DFT results

r2SCAN+SOC + Boltzmann transport with a constant mean free path gives Li5In4 [P-3m1] (r2SCAN structure) (remark: the same calculation in r2SCAN missed its lab check) an ordinary RH (B ∥ a, B → 0, 295 K) of 5.37 ×10⁻¹⁰ m³/C, a 295 K low-field ordinary Hall coefficient (B along c, electrons negative, holes positive) of 12.4 ×10⁻¹⁰ m³/C and a 295 K ordinary Hall coeff. (low field, avg. over directions, − for electrons, + for holes) of 7.72 ×10⁻¹⁰ m³/C. r2SCAN+SOC + Boltzmann transport with a constant relaxation time gives BaMg₂Sn₂ [P4/nmm] (r2SCAN structure) (remark: the same calculation in r2SCAN missed its lab check on Hall coefficients for a constant mean free path; a component's sign depends on the scattering that is assumed; may not be converged; so anisotropic that a polycrystal's value can lie far from the mean) an ordinary RH (B ∥ a, B → 0, 295 K) of 20.9 ×10⁻¹⁰ m³/C, a 295 K low-field ordinary Hall coefficient (B along c, electrons negative, holes positive) of -0.309 ×10⁻¹⁰ m³/C and a 295 K ordinary Hall coeff. (low field, avg. over directions, − for electrons, + for holes) of 13.8 ×10⁻¹⁰ m³/C. LAK + Boltzmann transport with a constant relaxation time predicts that LaOs₄B₄ [P4₂/n] (r2SCAN structure) (remark: the same calculation in r2SCAN missed its lab check on Hall coefficients for a constant mean free path) has an ordinary RH (B ∥ a, B → 0, 295 K) of 4.78 ×10⁻¹⁰ m³/C, a 295 K low-field ordinary Hall coefficient (B along c, electrons negative, holes positive) of 3.21 ×10⁻¹⁰ m³/C and a 295 K ordinary Hall coeff. (low field, avg. over directions, − for electrons, + for holes) of 4.26 ×10⁻¹⁰ m³/C. r2SCAN + Boltzmann transport with a constant relaxation time predicts that La₄C₂Cl₅ [Immm] (r2SCAN structure, axes a < b < c) (remark: this method missed its lab check on Hall coefficients for a constant mean free path; without dispersion, so weakly bound layers or chains may lie too far apart; a component's sign depends on the scattering that is assumed; may not be converged; so anisotropic that a polycrystal's value can lie far from the mean; numerically unsure, as it hardly conducts in one direction) has an ordinary RH (B ∥ a, B → 0, 295 K) of -35.3 ×10⁻¹⁰ m³/C, an ordinary Hall coefficient R0 at 295 K in a weak field parallel to b (negative for electron-like carriers) of -21.5 ×10⁻¹⁰ m³/C, a 295 K low-field ordinary Hall coefficient (B along c, electrons negative, holes positive) of -20.3 ×10⁻¹⁰ m³/C and a 295 K ordinary Hall coeff. (low field, avg. over directions, − for electrons, + for holes) of -25.7 ×10⁻¹⁰ m³/C.